## hexagonal HfZrCSb in P6₃mc
r²SCAN results
Hf 5d PDOS per atom integrated over occupied states: 3.0
Zr 4d PDOS per atom integrated over occupied states: 3.0
DOS-weighted average of E − EF over occupied Zr 4d states: -2.88 eV
C 2p PDOS per atom integrated over occupied states: 3.3
DOS-weighted average of E − EF over occupied C 2p states: -3.54 eV
Sb 5s PDOS per atom integrated over occupied states: 1.6

## hexagonal LaIr₃Sn₂ in P6/mmm
r²SCAN results
resistivity–mean free path product along the worst axis: 44.6 ×10⁻¹⁶ Ω m²

## monoclinic La₂ZnMnO₆
r²SCAN+U results
elastic constant C46: -0.1 GPa

## monoclinic Fr₅IrO₆ in C2/m
r²SCAN results
Ir 5d PDOS per atom integrated over occupied states: 5.9
DOS-weighted average of E − EF over occupied Ir 5d states: -5.40 eV
O 2p PDOS per atom integrated over occupied states: 5.0
DOS-weighted average of E − EF over occupied O 2p states: -2.48 eV

## tetragonal ZnPtTeO₆ in P4₂nm
r²SCAN results
modulus of rigidity (G): 82.8 GPa
Young's modulus of elasticity: 219 GPa
Poisson's ratio (μ): 0.32
mass per unit volume: 8.13 g/cm³
bulk modulus −V(∂P/∂V): 206 GPa
universal anisotropy: 3.5

## CaCuV2O7 in P2/c
r²SCAN results
calculated band gap Eg: 1.55 eV

## cubic PdCuAuAl in F4̄3m
r²SCAN results
optical dielectric constant (real part, 633 nm): -8.9
imaginary part of the dielectric constant at a wavelength of 633 nm: 3.1

## NaTiF4 in Pbcn
r²SCAN+U results
bulk modulus K: 53 GPa

## orthorhombic Ba₄SnSbO in Cmcm
r²SCAN+rVV10 results
bulk modulus K: 33 GPa

## orthorhombic Sr₂CaSe₃ in Immm
r²SCAN+rVV10 results
electron effective mass: 0.40 mₑ

## monoclinic Cs₃La₂YTe₆ in C2/m
r²SCAN+rVV10 results
avg. Bader charge (Cs): 0.76 e
avg. Bader charge (La): 1.77 e
avg. Bader charge (Y): 1.89 e
avg. Bader charge (Te): -1.28 e

## Hf2V3Ir in R-3m
r²SCAN results
bulk modulus K: 198 GPa